Calculated properties

[DFT-r2SCAN] orthorhombic RbBeSb [Cmce, No. 64]: E_form = -0.14 eV/atom
[r²SCAN+U] hexagonal CuMnSc2O5 [P-6m2, No. 187] (remark: the magnetic order is undecided): maximum magnetic moment on an individual atom = 3.19 μ_B, volume magnetization μ0M = 0.00 T
[r²SCAN, quasi-harmonic to first order] rock-salt ThC [Fm-3m]: r²SCAN orientation-averaged coefficient of linear thermal expansion at room temperature = 9.6 ppm/°C, mean linear CTE (300–1000 K, r2SCAN) = 9.8 ppm/°C, average Grüneisen parameter at room temperature (r2SCAN) = 2.01, constant-volume thermal pressure coefficient at room temperature from the r2SCAN functional = 3.95 MPa/K; vs observed: linear thermal expansion coefficient = 6.48 10⁻⁶/K (rock salt)
[r²SCAN+rVV10] orthorhombic CsEuScF7 [Cmcm, No. 63]: volume = 16.6 Å³/atom
[DFT-r2SCAN] tetragonal Mn2NiPdCu4 [P4/mmm, No. 123]: net magnetization = 0.00 Bohr magnetons per atom
[DFT-r2SCAN] SrNbVO6 [C2]: mass density = 4.37 g cm⁻³, energy above the convex hull of competing phases = -1 meV per atom, atomisation energy per atom = 6.31 eV/atom
[DFT-r2SCAN] rhombohedral Ti2Al4C5 [R-3m, No. 166]: volume = 10.9 Å³/atom
[r²SCAN+U] orthorhombic Mo2NF3 [Amm2, No. 38]: calculated E_gap = 1.18 eV
[DFT-r2SCAN] FeNi2Pt2 [P4/m]: net magnetization = 1.14 Bohr magnetons per atom
[DFT-r2SCAN] spinel MnCr2S4 [Fd-3m, No. 227]: shear modulus G = 37 GPa, elastic modulus = 97 GPa
[DFT-r2SCAN] tetragonal Nb2V9SiB6 [P4/mcc, No. 124], (100) surface: surface formation energy = 3.39 J m⁻²
[PBEsol+DMFT at 600 K with a fixed double counting] monoclinic La2Co4Cu5Ag [C2/m, No. 12]: DMFT magnetic-ion character of the band-edge states (lesser of the two edge values, 0 if there is no gap or a broad band defines it) = 0.00 %
[DFT-r2SCAN] Fe7AlN2 [Fm-3m]: volume = 10.9 Å³/atom
[r²SCAN+U] monoclinic CuFeRu2O6 [C2/m, No. 12]: volume = 11.0 Å³/atom
[DFT-r2SCAN] orthorhombic In3W2O10 [I222, No. 23]: net magnetization = 0.00 Bohr magnetons per atom
[r²SCANh] černýite (Cu2CdSnS4): calculated Eg^dir = 0.98 eV, mass density = 4.77 g cm⁻³, energy above the convex hull of competing phases = -13 meV per atom; vs observed: band gap = 1.38 eV (tetragonal), density = 4.77 g/cm³ (tetragonal, calculated from X-ray cell)
[DFT-r2SCAN] cubic Ti8Pt9Ge8 [F-43m, No. 216], non-spin-polarized: mass density = 10.44 g cm⁻³, atomisation energy per atom = 5.63 eV/atom, N(EF) = 0.118 per eV per atom
[DFT-r2SCAN] tetragonal Ca2Al2SiO6(OH)2 [I-42m, No. 121]: calculated E_gap = 5.36 eV
[DFT-r2SCAN] monoclinic Sr4CoN3 [P2/m, No. 10]: E_form = -0.65 eV/atom
[DFT-r2SCAN] rhombohedral La2MgSiO6 [R-3, No. 148], (10-14) surface: IP = 6.21 eV
[r²SCAN+rVV10] GeSiS [P4/mmm]: net magnetization = 0.00 Bohr magnetons per atom
[DFT-r2SCAN] Mn2CrO6 [P42/mnm], (101) surface: surface formation energy = 1.54 J m⁻²
[DFT-r2SCAN] tetragonal VPd5Cu2 [P4/mmm, No. 123]: maximum magnetic moment on an individual atom = 1.47 μ_B, volume magnetization μ0M = 0.00 T, absolute spin polarisation at the Fermi level = 0.00 %, energy by which FM order is favored over the best competing order = -69 meV per magnetic atom
[DFT-HSE06] orthorhombic CuF2·2H2O [Pna21, No. 33]: calculated E_gap = 4.75 eV